First-principles data

formula, symmetry, functional, B0 [GPa]
Co2NiPtB4, Cm, PET-OMat-S (machine-learned potential), 275
AuAlSe2, C2/m, MACE-MPA-0 (machine-learned potential), 64
Fe2Ni3Pt4, Fmm2, PET-OMat-S (machine-learned potential), 158
Sb2Te2SeS, P-1, SOGGA, 24
La8As2PNS3, C2/m, PET-OMat-S (machine-learned potential), 65
Pb6Se5Te, C2/m, PET-OMat-S (machine-learned potential), 43
Ti2V2AlN3, P63/mmc, GFN1-xTB (tight binding), 153
Pt3Ni4, Immm, MACE-MPA-0 (machine-learned potential), 222